copper dialuminide (CuAl$_2$) (space group I4/mcm, no. 140), Ag substitutional on Cu (Ag$_{Cu}$), element-rich limits at μ$_i$ = μ$_i$(pure element) or where a vacancy formation energy reaches zero, other compounds neglected by optB86b-vdW on r2SCAN geometries (remark: not checked against measurements) → solution energy (Cu-rich, Ag from bulk Ag) 0.75 eV, solution energy (Al-rich, Ag from bulk Ag) 0.27 eV
transition state for the gas-phase protolysis reaction SiH$_2$Cl$_2$ + N$_2$H$_4$ → SiHCl$_2$NHNH$_2$ + H$_2$, on the singlet potential energy surface by ωB97X-D3(BJ) → magnitude of the imaginary frequency 1492 cm-1, Si-H distance (additional bond between the two reactants) 1.89 Å, Si-H Mayer bond order (additional bond between the two reactants) 0.18, total Hirshfeld charge on the first reactant's atoms -0.17 e
cubic aluminum phosphide, Sb substitutional on Al (Sb$_{Al}$) by DD-RSH-CAM → emission width at 300 K (hole capture at charge +1) 0.35 eV
two-atom system of uncharged Na and Y in free space, unrestricted formalism, lowest electronic state obtained by scalar-relativistic r2SCAN → expectation value of S² (0.5 Å apart) 0.00, expectation value of S² (0.6 Å apart) 2.00, expectation value of S² (0.7 Å apart) 2.00, expectation value of S² (0.8 Å apart) 2.14, expectation value of S² (0.9 Å apart) 2.18, expectation value of S² (1 Å apart) 1.01
aqueous [Fe(C2H8NO)2(OH)2(H2O)2]³⁺, octahedral, sextet, ligand bound by 2 alcohol OH, protonated at amine N ×2 and coordinated alcohol O ×2; ligand, in any protonation state: ethanolamine by B3LYP-D4/C-PCM with no outer waters → O-H bond length of the most positive H 0.972 Å, zero-point energy 796.7 kJ/mol, coordination number of Fe 6
cyclo[C(CH$_2$CH$_3$)(SiCl$_2$)CHCHCHCH]* decomposition to adsorbed ethylcyclopentadienyl and SiCl$_2$* over Si-terminated NiSi$_2$(111) by rev-vdW-DF2 (remark: this method missed its lab check) → activation barrier from the adsorbed reactant 1.37 eV
reaction RuCp2* → Ru(Cp)* + (Cp)* on Ru(10-15) by r2SCAN+rVV10//rev-vdW-DF2 (remark: the same calculation in rev-vdW-DF2 missed its lab check; DFT didn't follow the whole path) → activation barrier from the adsorbed reactant 0.02 eV, energy of the transition state relative to the gas-phase reactant -3.80 eV
amorphous oxide with a metal composition of In:Ga:Zn = 4:2:3, O atom (neighbours In at 2.01 Å (which has 5 O), In at 2.12 Å (6 O), In at 2.20 Å (5 O); 2.64 Å from the defect) at an O vacancy holding one H (charge -1; as H on metal; the missing O was bonded to 2 In and 1 Ga; nearest metals In at 1.9 Å, In at 2.1 Å, Ga at 2.9 Å, In at 3.1 Å and Ga at 3.2 Å) by LAK on r2SCAN geometries (remark: such values missed their lab check; a learned potential made the glass; it may ionize in a larger cell; metals trap two of the electrons, and in HSE06 such forms are almost never as stable as charge +1; includes a lasting rearrangement of the glass) → quadrupole coupling C_Q of ¹⁷O 5.14 MHz, field-gradient asymmetry η 0.52